{"formula": "SnInSe2", "sg": "R-3m", "xc": "r2SCAN+rVV10", "shortest In–Se distance [Å]": 2.94, "shortest Sn–Se distance [Å]": 2.97}
{"formula": "In2PdLa", "sg": "Cmcm", "xc": "DFT-r2SCAN", "shortest Pd–In distance [Å]": 2.81, "shortest La–Pd distance [Å]": 3.07}
{"formula": "Ti3Mn2S8", "sg": "C2/m", "xc": "DFT-r2SCAN", "shortest Ti–S distance [Å]": 2.36, "shortest Mn–S distance [Å]": 2.39}
{"formula": "C10H10Cl2N2O8", "sg": "P21/c", "xc": "r2SCAN+rVV10", "shortest H–N distance [Å]": 1.02, "shortest C–H distance [Å]": 1.08, "C–C nearest-neighbor distance [Å]": 1.38, "shortest O–Cl distance [Å]": 1.45}